DFT results

With HSE06, we obtain for an As dangling bond (backed by one As, one Ga and one In) with added F near the interface of Al2O3 on As-terminated In0.5Ga0.5As(001) (0.9 Å into the In0.5Ga0.5As from interface 1, the upper As-terminated (001) face of In0.5Ga0.5As against Al2O3) (remark: one site in one model; the carrier is trapped on other atoms nearby; the site was built around H, so may be tight; a lower structure may be missing; the passivant doesn't stay bonded at the defect; the defect moves or rebonds away from this site; not checked against measurements) a binding energy (positive if bound) relative to interstitial F 8.6 Å into the In0.5Ga0.5As (Fermi level at the VBM of In0.5Ga0.5As) of 2.22 eV.